{"compound": "Ni1 Sn1", "space_group": "P63/mmc", "method": "DFT (LDA)", "remark": "doubtful: it includes the strain energy of another functional's geometry", "ΔH_f [eV per atom]": -0.33, "experimental value": "Ni1 Sn1 (phase not stated): formation enthalpy = -62.7 kJ/mol (298 K)"}